Computed values

- rhombohedral TiNbRu4Al2 (#166), +0.5% biaxial strain in the (0001) plane: PET-OMat-S (machine-learned potential) V/N 14.6 Å^3/atom